Calculated properties

Pb2ZrO2Se2 (I4/mmm, #139), +3% uniaxial strain along [110], other dimensions held by r2SCAN+SOC → harmonic mean of the directional hole effective masses 0.265 m0, total energy per atom referenced to zero strain 12.41 meV per atom, tension-positive uniaxial stress 6.219 GPa
BeHgGe2P4 (Aem2) by PBEsol → harmonic mean of the directional hole effective masses 0.189 m0, relative energy E_rel (reference: I-4 ordering) 24.85 meV per atom
C17H10N5O8Se4 (P-1, #2) by r2SCAN+D3(BJ) (remark: doubtful) → harmonic mean of the directional hole effective masses 2.493 m0
In2Si2O7 (C2/m), at 3 GPa by PBEsol (remark: doubtful) → harmonic mean of the directional hole effective masses 1.977 m0
Ca4SbBr5 (C2/m, #12), +3% uniaxial strain along [010], other dimensions held by HSE06 (remark: doubtful) → harmonic mean of the directional hole effective masses 0.625 m0
KRb3Li4Te4 (P-1, #2) by r2SCAN (remark: doubtful) → harmonic mean of the directional hole effective masses 0.857 m0
Ca3MgGe4O12 (Pm, #6) by PBEsol → harmonic mean of the directional hole effective masses 2.593 m0
Mg4MnSTe4 (I-4) by PBEsol → harmonic mean of the directional hole effective masses 0.934 m0, largest on-site spin moment 4.178 Bohr magnetons
InGaAl2N4 (C2/m, #12) by r2SCAN → harmonic mean of the directional hole effective masses 0.861 m0
RbCuC2 (P42/mmc) by WC (remark: doubtful) → harmonic mean of the directional hole effective masses 1.199 m0
SrPbH2O2ClBr (P3m1, #156), +0.8% uniaxial strain along [11-20] by PBEsol → harmonic mean of the directional hole effective masses 1.807 m0, total energy per atom referenced to zero strain 0.120 meV per atom, tension-positive uniaxial stress 0.329 GPa
Ga2Al8P4Sb5As (C2), +2% biaxial strain in the (001) plane by r2SCAN → harmonic mean of the directional hole effective masses 0.218 m0, total energy per atom referenced to zero strain 6.480 meV per atom, half-trace of the in-plane stress tensor (compression negative) 2.057 GPa
Mg2LaTaO6 (R-3), +3% uniaxial strain along [11-20] by AM05 (remark: doubtful) → harmonic mean of the directional hole effective masses 2.563 m0
InAsO4 (C2221) by r2SCAN (remark: doubtful) → harmonic mean of the directional hole effective masses 4.909 m0
Al6S2OSe6 (Imm2) by r2SCAN → harmonic mean of the directional hole effective masses 1.983 m0
C9H11ClN2O (P-1, #2), at 1 GPa by optB88-vdW (remark: doubtful) → harmonic mean of the directional hole effective masses 1.768 m0
K3Tl3H4F2 (C2, #5), on the lattice of Cs3K3H4F2 by r2SCAN+D3(BJ)-ATM+SOC → harmonic mean of the directional hole effective masses 0.707 m0
NaFeAlH6 (P312, #149), +1.5% biaxial strain in the (0001) plane by WC (remark: doubtful) → harmonic mean of the directional hole effective masses 6.419 m0
BaTl2Se2O8 (R-3m, #166) by PBEsol (remark: doubtful) → harmonic mean of the directional hole effective masses 2.457 m0
Sn3Ge2SiN8 (R3m) by PBEsol → harmonic mean of the directional hole effective masses 0.644 m0
La2TaNbN4O2 (Pm, #6) by HSE06 (remark: doubtful) → harmonic mean of the directional hole effective masses 1.365 m0
Pb4SSe2Te (C2/m, #12), -0.75% biaxial strain in the (001) plane by r2SCAN → harmonic mean of the directional hole effective masses 0.139 m0, total energy per atom referenced to zero strain 1.049 meV per atom, half-trace of the in-plane stress tensor (compression negative) -0.726 GPa
InGa3Al4N8 (P3m1, #156), +2.25% uniaxial strain along [0001], other dimensions held by PBEsol → harmonic mean of the directional hole effective masses 0.728 m0, total energy per atom referenced to zero strain 6.426 meV per atom, tension-positive uniaxial stress 8.139 GPa
SrPtF6 (Fm-3m, #225), +1.5% biaxial strain in the (001) plane by r2SCAN (remark: doubtful) → harmonic mean of the directional hole effective masses 6.470 m0
Ba2HfZrF12 (C222, #21), +1.5% biaxial strain in the (100) plane by PBEsol (remark: doubtful) → harmonic mean of the directional hole effective masses 1.765 m0
C4H9PO4S (Pc), +3% uniaxial strain along [001] by rVV10 → harmonic mean of the directional hole effective masses 1.903 m0, total energy per atom referenced to zero strain 0.313 meV per atom, tension-positive uniaxial stress 0.382 GPa
BeCd5Te6 (P3m1, #156) by r2SCAN → harmonic mean of the directional hole effective masses 0.285 m0
Zn2SeS (P-4m2, #115) by r2SCAN → harmonic mean of the directional hole effective masses 0.363 m0
GeMn2F6 (P-31m) by r2SCAN → harmonic mean of the directional hole effective masses 3.289 m0, largest on-site spin moment 4.607 Bohr magnetons
MgS (R3m) by r2SCAN → harmonic mean of the directional hole effective masses 0.789 m0, arithmetic mean of the Voigt and Reuss shear moduli 21.08 GPa, VRH Young's modulus 56.59 GPa, C11 91.18 GPa, C12 49.40 GPa
NaGaCl3Br (Cm, #8), -1.2% uniaxial strain along [010] by PBEsol (remark: doubtful) → harmonic mean of the directional hole effective masses 1.935 m0
Ag4Cd2SnGeS8 (Pm) by BEEF-vdW → harmonic mean of the directional hole effective masses 0.393 m0